TlPt<sub>4</sub>Rb (No. 8) by LDA => volume 20.9 Å³ per atom
Mn2GeO6 (P-421m) by r2SCAN => volume 9.2 Å³ per atom